We ran HSE06 on N at the O position in β-gallium oxide (on the O site with 3 Ga neighbours at a mean 1.87 Å, net spin 1 μB at charge +2 and 0 μB at charge +1, in a metastable form at charge +2) (remark: one charge would lose its carrier to a band; from an extrapolated curve; such barriers missed their lab check, and real ones can be far lower) and found that its Marcus barrier for electron capture in charge state +2 is 1.80 eV.

When Pd on Si's site in β-Si3N4 (P63/m) (net spin 2 μB at charge -2 and 1 μB at charge -3) is calculated with HISS (remark: such barriers missed their lab check, and real ones can be far lower), the Marcus barrier for electron capture in charge state -2 is 0.27 eV.